Simulation summary

Compound, Symmetry, Case, Method, Remark, Result
diamond-cubic Ge, Fd-3m, "C on Ge's site next to P on Ge's site, net spin 1 μB at charge 0 and 0 μB at charge -1", HISS, the pair isn't bound at some charges, total mass-weighted distortion ΔQ (0/-1) 1.54 amu^½ Å; maximum ionic displacement between the 0 and -1 charge states 0.11 Å
reaction Ni(iPr-dad)2(g) + Al(CH3)3(g) → NiAl(s) + 4 CH3CH(CH3)NCH2(g) + 2/3 CH3CCH(g) + 1/2 C2H4(g) + 1/6 H2(g), -, "iPr-dad: 1,4-diisopropyl-1,4-diazabutadiene", r2SCAN+rVV10//rev-vdW-DF2, "this method missed its lab check, putting depositions too far uphill", "reaction energy without zero-point or thermal corrections 2.29 eV; reaction free energy ΔG(T = 200 °C, p_i = 1 bar for each gas) -0.56 eV; reaction free energy ΔG(T = 300 °C, p_i = 1 bar for each gas) -1.11 eV; reaction free energy ΔG(T = 400 °C, p_i = 1 bar for each gas) -1.65 eV"
interstitial H in amorphous In-W oxide (In:W = 5:1), -, mean over sites, DD-PBE0, a learned potential made the glass; not checked against measurements, "minimum activation energy for a single proton jump to another O, charge state +1 0.81 eV"
hydroxylated α-Al2O3(0001) surface with 15.3 bridging OH groups per nm², -, "band of the bend of OH bonded to two Al and Ti (mixed with the bend of OH bonded to two Al; the 4th highest in wavenumber of 4 such; one mode per cell) at the reacting site after the step O-SiMe3* + TiCl4 → O-TiCl3* + SiMe3Cl (earlier: SiMe3(NMe2) binds at O-H and loses NMe2 as HNMe2), A_cell = 1.4 nm²", r2SCAN+rVV10, the product may have lower forms, proportion of the band due to the named motion 60 %
reaction Ir(C2H4)2(Cp)* → Ir(C2H4)(Cp)* + C2H4* on Ir(111) precovered with 7.4 O per nm², -, lateral cell area: 1.61 nm², optB88-vdW//rev-vdW-DF2, "the same calculation in rev-vdW-DF2 missed its lab check on clean surfaces' barriers; the barrier may be far too high, as the path may not begin at the reactant's lowest pose; DFT didn't follow the whole path", "forward barrier E_a,fwd, referenced to the adsorbed reactant 1.16 eV"
Si dangling bond (backed by three C) with added S near the interface of nitrided SiO2 on the polar faces of 4H-SiC, -, "0.7 Å into 4H-SiC from interface 1, Si face (0001) of 4H-SiC against nitrided SiO2", TASK, one site in one model; a lower structure may be missing; its depth differs with its charge; the same calculation in HSE06 missed its lab check, position of the 0/-1 charge transition level relative to the valence-band maximum of 4H-SiC 1.05 eV
CH3C(CH)NH2 on Al/Cu-terminated θ-CuAl2(101), -, -, rev-vdW-DF2, -, "d_min(C–Al), adsorbate C to surface Al 1.99 Å; d_min(C–Cu), adsorbate C to surface Cu 2.25 Å; d_min(N–Al), adsorbate N to surface Al 2.17 Å; longest C–C bond in the adsorbed species 1.50 Å; r(C–N) within the adsorbate 1.45 Å"
Si(111) covered by 1 ML F (one per top Si atom), -, "etch step ClF(g) → Cl (on the site's own Si) + F (on the site's own Si), with the surface's Si-Si (the named bond) and Si-F parted, and Si-F formed (the first reaction of ClF near the Si-Si back bond of (*Si)3SiF), A = 1.15 nm² per surface cell", transition-state theory on r2SCAN+rVV10, this method missed its lab check on barriers; another bond may react more easily, "log10(rate/s⁻¹) per free site, from the gas at 1 Torr and 25 °C -2.3; log10(rate/s⁻¹) per free site, from the gas at 1 Torr and 250 °C 0.0; log10(rate/s⁻¹) per free site, from the gas at 1 Torr and 600 °C 1.4; log10(k/s⁻¹) from the adsorbed state at 25 °C 5.5; log10(k/s⁻¹) from the adsorbed state at 250 °C 8.7"
"silicon-doped cubic BN (space group F-43m), 6.25% B-site substitution, 5.3×10²¹ cm⁻³", -, "periodic charge-neutral doping, pristine r2SCAN lattice constants, SOC not included", LAK on r2SCAN geometries, not checked against measurements, "VBM energy of the doped crystal relative to the pristine VBM, after alignment at the host cores -0.200 eV; unfolded spectral weight of the valence band maximum 99 %; Si character at the top of the valence band 1.3 %; change in CBM energy due to doping, with the host atom cores as reference -0.587 eV; spectral weight retained by the conduction band edge 98 %; proportion of the CBM wavefunction residing on Si 14 %"
the aqueous oxidation of the Ge-Ge bond of Ge(OGeH3)(GeH3)2-GeH3 (a cluster model of germanium under its native oxide) by HO2⁻, -, "3 further explicit waters, etchant at 1 mol/L, multistep oxidation", PBE0-D3(BJ)/SMD//B3LYP-D4, this method missed its lab check; ωB97M-V's barriers for Ge and SiGe are far above those from measured etch rates, "largest free energy barrier at 25 °C measured from the reactants or any preceding minimum 67.9 kJ mol⁻¹; log₁₀(k_TST/s⁻¹) per bond (25 °C, [etchant] = 1 M) 0.9"
Cu, Fm-3m, "solute Pt on the (111) surface, unreconstructed, with the B step (close-packed, with a triangular microfacet), on the vicinal (332) surface with terraces 11.7 Å wide, one Pt per 7.6 Å of step, relative to Pt in place of a top-layer Cu atom in the terrace's middle", PBEsol, not checked against measurements, site energy E_site of an impurity substituting for a host Cu atom in the step-edge row 0.27 eV; site energy of the solute embedded in the lower terrace in place of a top-layer copper atom at the step foot -0.06 eV; site energy E_site as an adatom attached to the step edge (bulk reference for the extra host Cu atom) 1.00 eV; terrace adatom site energy E_site (bulk reference for the extra host Cu atom) 2.06 eV
clean Ti(0001), -, "C atom (in C5H7O; bonded to 2 C and O, and to 2 Ti of the surface) of reacted acetylacetone (enol) (split into C5H7O (on Ti), O (on Ti) and H (on Ti)), at a coverage of 0.84/nm²", PBEsol ΔSCF on r2SCAN+rVV10 geometries, "its lab check passed, but had no case like this; other products may be lower", BE(C 1s) relative to the Fermi edge with single-line experimental calibration 285.62 eV
excess Co atom in non-crystalline AlN, -, "q = +3, ensemble mean over amorphous models, lowest-energy site in each", r²SCAN, a learned potential made the glass; an electronic state is unsure; charge or spin leaves the guest in some cells, q_Bader(Co) 0.97 e; total magnetic moment 2 μB
Zn on Al's site near the interface of amorphous Al2O3 on amorphous InGa3Zn2O8, -, "0.2 Å into the amorphous InGa3Zn2O8 from interface 1, at a site bonded to 5 O", TASK, one site in one model; one charge is only metastable; the glass itself may hold the carrier; the same calculation in HSE06 missed its lab check, "E_t − E_v (0/-1), a-InGa3Zn2O8 -0.26 eV"
cubic Nb, Im-3m, "vacancy-mediated gold diffusion on the niobium sublattice, path: the lowest for long-range travel", r²SCAN, an unconfirmed saddle; the same calculation in PBEsol missed its lab check, "pressure derivative of the migration barrier, dE_m/dP 0.7 Å3; rate of change of the diffusion barrier with equibiaxial tensile strain in the (110) plane, lowest value over orientations -74 meV/%; strain derivative of the migration barrier for biaxial strain in the (110) plane (tensile positive), maximum over orientations 67 meV/%; slope of the hopping barrier versus tensile strain for uniaxial loading along [100] -2 meV/%"
reaction Al(CH3CH(CH2)CH3)(iPr-amd)* → Al(CH3CH(CH2)CH3)* + iPr-amd* on Al/Cu-terminated η2-CuAl(001) (axes b < c < a), -, "iPr-amd: N,N'-diisopropylacetamidinate", r2SCAN+rVV10//rev-vdW-DF2, the same calculation in rev-vdW-DF2 missed its lab check, "forward barrier E_a,fwd, referenced to the adsorbed reactant 1.09 eV"
a-Ga-Zn-O (cation ratio Ga:Zn = 5:1), -, "O atom (bonded to 2 Ga and 1 Zn at 1.82 to 1.98 Å), no defects, quench #3", LAK on r2SCAN geometries, such values missed their lab check; a learned potential made the glass, oxygen-17 quadrupolar coupling C_Q 5.59 MHz
one fluorine atom introduced into the amorphous W4N structure, -, "averaged over cells, excluding ZPE", PBEsol on rescaled r2SCAN geometries, "not checked against measurements; a most stable site has a host atom moved to another place, and a lower one may have been missed; the glass itself settled at a site, which makes this unsure; a cell of the glass isn't fully settled; a learned potential made the glass", solution energy per atom at the most stable site relative to F2 gas -2.06 eV
hydroxylated (001) surface of monoclinic HfO2 with 7.6 bridging OH groups per nm², -, "band of the Hf-Cl stretch of Cl bonded to Hf (one mode per cell) at the reacting site after the step O-H* + (O)2HfCl2* → (O)3HfCl* + HCl (earlier: HfCl4 binds at O-H and loses Cl as HCl, then the grafted group loses Cl as HCl to another O-H; one surface proton had also moved), A_cell = 1.1 nm²", PBEsol, such values missed their lab check in r2SCAN+rVV10; the product may have lower forms, harmonic normal-mode frequency 368 cm⁻¹
cubic zinc-blende GaN with 8.33% of the cations substituted by Fe, -, "fully relaxed, single Ga44Fe4N48 SQS", r2SCAN+rVV10, an electronic state is unsure, "volume/cation 22.69 Å3; total magnetic moment of the cell (spin only, ferromagnetic initialization) 20 μB"
the aqueous oxidation of the Si-H bond of Si-H on the dimer of a nine-atom cage cut from Si(100) and capped with H (a cluster model of silicon) by H2O2 with HF, -, "3 further explicit waters, etchant at 1 mol/L, its parts already together, one-step oxidation", ωB97M-V/SMD//B3LYP-D4, this method missed its lab check, "electronic energy of the pre-reaction complex with respect to the separated reactants -24.3 kJ mol⁻¹; electronic energy of the transition state relative to the separated reactants (Si-O forms, H-O forms, Si-H breaks, O-O breaks and 4 H transfers) 92.0 kJ/mol; relative electronic energy of the product complex (separated reactants set to zero) -443.1 kJ mol⁻¹"
F-43m BP containing 6.7×10²⁰ cm⁻³ of C_B defects (1.56% of B sites), -, "periodic charge-neutral doping, pristine r2SCAN lattice constants, SOC not included", r²SCAN, "the same calculation in HSE06 missed its lab check; the mass is rough, as the band is strongly mixed", optical effective mass of the conduction electrons 0.378 m_e; unscreened plasma energy ħω_p 1.56 eV
amorphous In-Ga-Zn-O (In:Ga:Zn = 2:1:3), -, "Zn atom (neighbours O at 1.91, 1.96, 2.02 and 2.11 Å; nearest metal Zn at 2.77 Å; 2.35 Å from the defect) at interstitial H (charge +1; as a hydroxyl; nearest metals Zn at 2.2 Å, Zn at 2.4 Å, Zn at 2.4 Å, Zn at 2.5 Å and Zn at 3.2 Å)", HSE06 on r2SCAN geometries, such values missed their lab check; a learned potential made the glass; includes a lasting rearrangement of the glass, ⁶⁷Zn quadrupole coupling constant (C_Q) -25.9 MHz; EFG tensor asymmetry 0.49
aqueous oxidation of the Ge-H bond of Ge(GeH3)3-H (a cluster model of germanium) by peracetic acid with HF, -, one-step oxidation by 1 molar preassociated etchant with 3 added explicit waters, LC-ωPBE-D3(BJ)/SMD//B3LYP-D4, "this method missed its lab check; the change with temperature is unreliable; B3LYP-D4 and ωB97M-V disagree, so the saddle may be misplaced; ωB97M-V's barriers for Ge and SiGe are far above those from measured etch rates", common logarithm of the transition-state theory (TST) rate per bond per second with 1 molar pre-associated etchant at 80 °C -8.0
"hydroxylated bixbyite In2O3(111), with 3.4 bridging OH per nm²", -, "In atom (in C2H6InO; bonded to O and C, and to 2 O of the surface) of the adsorbed product of the step O-InMe2* + H2O2 → O-InMe(OMe)* + H2O (earlier: InMe3 binds at O-H and loses Me as CH4), coverage 0.56 per nm²", HSE06 ΔSCF on r2SCAN+rVV10 geometries, "its lab check passed, but had no case like this; the product may have lower forms", In 3d5/2 core-level shift with respect to the substrate line 1.00 eV
a-In-Ga-O (cation ratio In:Ga = 3:1), -, "In atom (neighbours O at 2.16, 2.17, 2.20, 2.27, 2.33 and 2.33 Å; nearest metal In at 3.31 Å; 2.8 Å from the defect) at interstitial H (charge +1; as a hydroxyl; nearest metals In at 2.7 Å, In at 2.7 Å, In at 2.8 Å, Ga at 3.1 Å and In at 3.5 Å)", r²SCAN, "not checked against measurements; a learned potential made the glass; without the cell's charged background, about 0.2 eV higher per unit of positive charge; with the core hole its sign may differ", "In 1s binding energy shift without final-state effects, relative to the In average in the defect-free film 0.73 eV; initial-state indium 1s core-electron binding energy minus that of the same atom without the defect 0.39 eV"
a Ge vacancy near the interface of SiO2 on Si0.5Ge0.5(001) strained to Si, -, "6.2 Å into the Si0.5Ge0.5 from interface 2, at a site bonded to 2 Ge + 2 Si, Fermi level at the VBM of Si0.5Ge0.5, against Ge", HSE06, one site in one model; not checked against measurements, E_f (q = 0) 3.31 eV
B3 AlP, -, "Cr_Al center, charge state +1, 2 unpaired electrons, free-carrier scattering neglected, defect concentration 1 × 10²⁰ cm⁻³", r2SCAN + T-matrix and Boltzmann transport, this method missed its lab check on dopants that give free carriers; the defect's scattering is probably a little low; leaves out scattering by the defect's spin or reorientation, defect contribution to the mean phonon scattering rate at 1 THz 0.079 ns⁻¹; defect contribution to the mean phonon scattering rate at 1.5 THz 0.43 ns⁻¹; defect contribution to the mean phonon scattering rate at 2 THz 1.5 ns⁻¹; defect contribution to the mean phonon scattering rate at 3 THz 18 ns⁻¹; defect contribution to the mean phonon scattering rate at 4 THz 69 ns⁻¹; defect contribution to the mean phonon scattering rate at 6 THz 61 ns⁻¹
4H-SiC, P63mc, "B on C's site next to Be on Si's site, 4H polytype, charge -2, spin 1/2, on the hexagonal site of Si and the quasi-cubic site of C, about Cs symmetry, nucleus: Si with 3 C at 1.89 to 1.91 Å and 1 B at 1.91 Å, 1.91 Å from the atom with the most spin", DD-PBE0 on HSE06 geometries, the isotropic part lacks core polarization, isotropic part of the ²⁹Si hyperfine tensor 20.8 MHz; axial component b of the ²⁹Si hyperfine tensor (A∥ = a + 2b) 1.10 MHz
trigonal Al3 Ni2, P-3m1, "bismuth diffusion by exchange with a vacancy, starting from Bi_Ni + V_Ni, lowest-energy pair with Bi moved to the Al site", r²SCAN, this method missed its lab check; an upper bound, diffusion activation energy at constant vacancy concentration 1.21 eV
a-Ga-Zn-O (cation ratio Ga:Zn = 1:1), -, "Zn atom (bonded to 5 O; 3.96 Å from the defect) at an O vacancy (charge 0; the missing O was bonded to 1 Ga and 3 Zn; nearest metals Zn at 1.5 Å, Zn at 1.6 Å, Zn at 1.9 Å, Ga at 1.9 Å and Zn at 3.7 Å)", r²SCAN, such values missed their lab check; a learned potential made the glass, ⁶⁷Zn quadrupole coupling constant (C_Q) -22.7 MHz; EFG tensor asymmetry 0.88
decomposition of surface-bound CH3CH2CH3 to surface-bound CH3CH2CH2 and H on Si-terminated ZrSi2(021) (c < a < b), -, -, RPBE//rev-vdW-DF2, "the barrier may be too low, as DFT didn't follow the whole path", transition-state energy relative to the gas-phase reactant 1.76 eV